Simulation summary

LAK on r²SCAN geometries gives an In atom (neighbours O at 2.07, 2.09, 2.09 and 2.10 Å; nearest metal Ga at 3.17 Å; 2.27 Å from the defect) at an O vacancy (charge +1; the missing O was bonded to 2 In and 1 Ga; nearest metals Ga at 2.0 Å, In at 2.3 Å, In at 2.6 Å, Zn at 2.8 Å and In at 3.1 Å) in InGaZnO₄ quenched into the amorphous state at 270 K ps⁻¹ (remark: not checked against measurements; a learned potential made the glass; the isotropic part lacks core polarization; this form is never the stable one in HSE06) an isotropic hyperfine constant A_iso of ¹¹⁵In of 938 MHz, a principal ¹¹⁵In hyperfine coupling constant of least magnitude of 894 MHz, an intermediate-magnitude principal value of the ¹¹⁵In hyperfine tensor of 896 MHz and a largest-magnitude principal value of the ¹¹⁵In hyperfine tensor of 1023 MHz.